First-principles data

ωB97M-V/C-PCM//B3LYP-D4 run on Si(NH2)2F-NHSiH3 + NH3 reaction in water (Si–N bond breaking, silicon nitride cluster model), extra explicit waters: 3, etchant: 1 M, mechanism: associative (remark: this method missed its lab check; the vibrations don't confirm a saddle) finished: first transition-state free energy with respect to infinitely separated reactants (silicon–oxygen bond formation and hydrogen transfer, 25 °C) = 54.3 kJ mol⁻¹
transition-state theory on PBEsol with r2SCAN+rVV10's prefactor run on W self-adatom on W(110) with 25 at.% Ge in the outermost layer (remark: not checked against measurements; the added element's arrangement is assumed) finished: Γ_hop per path in the easiest direction at 25 °C = 4.1e-06 s⁻¹, Γ_hop per path in the easiest direction at 100 °C = 0.015 s⁻¹, Γ_hop per path in the easiest direction at 250 °C = 180 s⁻¹, Γ_hop per path in the easiest direction at 400 °C = 32000 s⁻¹
optB88-vdW//rev-vdW-DF2 run on MoO(HCl)(NH) bound to the (001) face of β-Mo2N terminated by both molybdenum and nitrogen (remark: the same calculation in rev-vdW-DF2 missed its lab check; some starts fell apart, so it may be short-lived) finished: formation energy with Mo(s), HCl(g), NH3(g), H2O(g) and H2(g) as reference species = -1.95 eV
DD-r2SCAN run on monoclinic HfO2 (P21/c), O-O pair (O_{i}–O_{i}), ground-state configuration in each charge state (remark: not checked against measurements) finished: V_rel (q = +1, E_F = VBM) = 9.1 Å^3, V_rel (q = +1, E_F = CBM) = 10.4 Å^3
DD-r2SCAN run on α-quartz SiO2 (P3221), interstitial Au, net spin 1 μB at charge 0 and 0 μB at charge -1, in a metastable form at charge 0 (remark: one charge is never the lowest (negative U)) finished: trap level E_t − E_v (0/-1) = 4.88 eV, trap depth E_c − E_t (0/-1) = 5.70 eV
LDA run on gadolinium-doped AlN, rocksalt phase, doping level 4.17% of cation sites, zero external stress, random alloy modelled by one Al46Gd2N48 SQS (remark: not checked against measurements) finished: a-axis lattice constant = 4.067 angstrom
r²SCAN run on cubic MgO (magnesium oxide) (Fm-3m), B-H pair (B_{Mg}–H_{i}), charge +2, Cs symmetry, local vibrational mode: the 3rd highest of 7 (remark: its lab check passed, but had no case like this) finished: harmonic vibrational frequency shift on substituting ¹⁰B for the defect's ¹¹B = 41.4 cm-1
transition-state theory on rev-vdW-DF2//r2SCAN+rVV10 run on adsorbate-free Si0.5Ge0.5(100) with p(2×2) dimer buckling, GeH4 adsorbed, lateral cell area: 1.22 nm² (remark: not checked against measurements; one random arrangement of the alloy) finished: Arrhenius activation energy E_a,des for desorption of the intact molecule, T = 250 °C = 0.29 eV, 150 °C rate constant for desorption as the intact molecule, as log10(k/s⁻¹) = 11.4, 250 °C rate constant for desorption as the intact molecule, as log10(k/s⁻¹) = 12.1, 350 °C rate constant for desorption as the intact molecule, as log10(k/s⁻¹) = 12.5, 450 °C rate constant for desorption as the intact molecule, as log10(k/s⁻¹) = 12.8